Within LAK on r²SCAN geometries, an In atom (bonded to 6 O; 2.54 Å from the defect) at interstitial H (charge +1; as a hydroxyl; nearest metals In at 2.5 Å, In at 2.5 Å, In at 2.6 Å, In at 2.9 Å and Ga at 3.0 Å) in amorphous indium gallium oxide with an atomic In:Ga ratio of 2:1 (remark: such values missed their lab check, which had only other elements; a learned potential made the glass) is found to have a ¹¹⁵In quadrupolar coupling constant C_Q of -158 MHz.
An In atom (bonded to 6 O; to 5 O without the defect; 2.77 Å from the defect) at interstitial H (charge -1; as a hydroxyl; nearest metals Zn at 2.6 Å, In at 2.6 Å, In at 2.7 Å, In at 2.8 Å and In at 2.8 Å) in amorphous indium zinc oxide with an atomic In:Zn ratio of 5:1 was studied in LAK on r²SCAN geometries (remark: such values missed their lab check, which had only other elements; a learned potential made the glass; it may ionize in a larger cell; metals trap two of the electrons, and in HSE06 such forms are almost never as stable as charge +1; includes a lasting rearrangement of the glass), where its ¹¹⁵In quadrupolar coupling constant C_Q equals 203 MHz.
Within LAK on r²SCAN geometries, an In atom (bonded to 6 O; 2.88 Å from the defect) at interstitial H (charge -1; as a hydroxyl; nearest metals Zn at 2.5 Å, Zn at 2.6 Å, In at 2.7 Å, In at 2.8 Å and In at 2.9 Å) in amorphous indium zinc oxide with an atomic In:Zn ratio of 2:1 (remark: such values missed their lab check, which had only other elements; a learned potential made the glass; metals trap two of the electrons, and in HSE06 such forms are almost never as stable as charge +1; includes a lasting rearrangement of the glass) is found to have a ¹¹⁵In quadrupolar coupling constant C_Q of -188 MHz.